{"formula": "uncoated θ-TaN(0001) whose outermost layer is Ta", "case": "ordered monolayer of the amine C10H6F17N (R-NH2 → RNH2*, R = 1H,1H,2H,2H-perfluorodecyl), 3.84 molecules per nm², 2 per cell", "xc": "optB88-vdW on rev-vdW-DF2 geometries", "remark": "not checked against measurements; noisy by about 0.05 eV", "WF of the uncoated surface [eV]": 5.26}
{"formula": "H_i near the a-La2O3/a-HfO2 interface", "case": "0.1 Å into the amorphous La2O3 from interface 1, bonded to 1 O at charge +1, bonded to 1 Hf + 2 La at charge -1, Fermi level at the VBM of amorphous La2O3, against H2 molecules", "xc": "HSE06", "remark": "one site in one model; not checked against measurements", "ΔHf (q = +1) [eV]": -2.97, "ΔHf (q = -1) [eV]": 3.25}
{"formula": "hydrogen-terminated silicon (111) surface with a single hydrogen atom on every outermost silicon atom", "case": "ordered monolayer of the alkene C13H27N (Si-H* + R-CH=CH2 → Si-CH2CH2R*, R = 11-aminoundecyl), 5.21 molecules per nm², 2 per cell", "xc": "BEEF-vdW on rev-vdW-DF2 geometries", "remark": "this kind of calculation missed its lab check; such changes were mostly too negative", "coating-induced work function change Δφ from the vacuum level shift under flat-band conditions [eV]": -1.67}
{"formula": "inward diffusion of F at the Si-terminated TaSi2(10-12) surface", "case": "the most weakly bound atom of an adsorbed layer of 9.8 F atoms/nm² (10 per cell), with the others left on the surface, from its most stable site on the surface to that up to 2.15 Å deep", "xc": "r²SCAN+rVV10 on rescaled rev-vdW-DF2 geometries", "remark": "not checked against measurements; the layer reconstructs the surface, and other reconstructions may be lower; metastable, as a structure with a displaced host atom lies lower; a lower minimum on the outer side makes the barrier from there higher; the saddle leads to a state with another adatom moved", "energy barrier for the entire pathway, neglecting zero-point vibrational energy [eV]": 3.40}
{"formula": "S on an Al site at the Al-terminated θ-CuAl2(001)/Ta-terminated WC-type TaN(0001) coincidence interface", "case": "one solute atom per 1.08 nm², matched at 3:15 surface cells, rotated by 15°, TaN strained by 0.1% and -3.7%", "xc": "r2SCAN", "remark": "not checked against measurements; an idealized interface, with no sites tried inside the TaN", "minimum segregation energy over all sites, relative to a substitutional site in bulk CuAl2 (negative if bound) [eV]": -0.78}
{"formula": "pristine Cu2O (111) facet", "case": "surface O atom (bonded to N of the adsorbate; 2.6 Å above the adsorbate-free surface's top heavy atom) beside reacted NF3 (split into NO (with O from the slab, with no bond to the surface) and 3 × F (on Cu)), coverage 0.81 per nm²", "xc": "r²SCAN on r²SCAN+rVV10 geometries", "remark": "another termination may be more stable; the surface is metastable, as it has a lower form; includes a rearrangement of the slab; other products may be lower", "net Bader charge of the oxygen atom in the ground state [e]": -0.55}
{"formula": "ZrN", "sg": "Fm-3m", "case": "cleavage along the (111) plane, cut between atomic planes 1.32 Å apart, with N outermost on one side and Zr on the other", "xc": "r²SCAN+rVV10 on r²SCAN geometries", "remark": "not checked against measurements; r2SCAN probably overstates the clean faces' magnetism", "work of cleavage into two relaxed (1×1) surfaces [J/m2]": 6.26, "unrelaxed cleavage energy (total for both faces) [J/m2]": 9.99, "maximum traction under rigid separation (estimated at the r2SCAN peak-traction opening) [GPa]": 56.2}
{"formula": "the reaction CH3CH(CH3)OH* → CH3C(CH3)OH* + H* on Mo(110) precovered with 2.7 CH2CHCH2 per nm²", "case": "1.12 nm² cell", "xc": "harmonic transition-state theory on r²SCAN+rVV10//rev-vdW-DF2", "remark": "the same calculation in rev-vdW-DF2 missed its lab check on clean surfaces' barriers; may be too fast, as any rise to the separated fragments isn't counted", "log10(kf/s⁻¹) at 200 °C": 1.8, "log10(kf/s⁻¹) at 300 °C": 3.7, "log10(kf/s⁻¹) at 400 °C": 5.1, "log₁₀ of the reaction probability per gas-surface collision at 300 °C, without blocking by the layer": -6.3}
{"formula": "a-InGaZnO4 terminated by OH at an areal density of 6.9 nm⁻²", "case": "band of the symmetric C-H stretch of CH3 bonded to Sn (2 modes per cell) at the reacting site after the step O-SnMe3* + H2O → O-SnMe2(OH)* + CH4 (earlier: SnMe4 binds at O-H and loses Me as CH4), 1.2 nm² cell", "xc": "PBEsol", "remark": "not checked against measurements; one small patch, and a learned potential made the glass; another conformer than in r2SCAN+rVV10; the product may have lower forms; rough, from few k-points", "IR intensity per cell summed over both in-plane directions [km/mol]": 94}
{"formula": "β-Ga2O3", "sg": "C2/m", "case": "defect pair of a N substitutional on O and a Ga interstitial, charge +1, spin 1/2, on the O site with 3 Ga at a mean 1.87 Å, about Cs symmetry, nucleus: O with 3 Ga at 1.83 to 1.85 Å, 1.85 Å from the atom with the most spin", "xc": "HSE06", "remark": "this charge is never the stable one", "a_iso(¹⁷O) [MHz]": -98.1, "axial component of the ¹⁷O hyperfine tensor, (A∥ − A_iso)/2 [MHz]": -8.72, "oxygen-17 quadrupole coupling constant (QCC) [MHz]": 5.71, "nuclear quadrupole coupling asymmetry η": 0.19, "spin density integrated over the atom's Voronoi cell [electrons]": 0.065, "integrated s spin density inside the atomic PAW sphere [electrons]": 0.011}
{"formula": "C", "sg": "Fd-3m", "case": "N on C's site next to a vacancy of C, charge 0, spin 1/2, about Cs symmetry, nucleus: C with 3 C at 1.49 to 1.51 Å, with the most spin, mean of 2 alike", "xc": "PBEsol on HSE06 geometries", "remark": "may be spin-contaminated", "¹³C isotropic hyperfine parameter a_iso [MHz]": 160, "dipolar part of the ¹³C hyperfine interaction, (A∥ − A_iso)/2 [MHz]": 51.4, "spin density integrated over the atom's Voronoi cell [electrons]": 0.481}
{"formula": "monoclinic ZrO2", "sg": "P21/c", "case": "Rh on Zr's site, charge 0, spin 1/2, about C1 symmetry, nucleus: Zr with 7 O at 2.07 to 2.27 Å, 3.61 Å from the atom with the most spin", "xc": "DD-PBE0 on HSE06 geometries", "remark": "not checked against measurements", "CQ(⁹¹Zr) [MHz]": -20.5}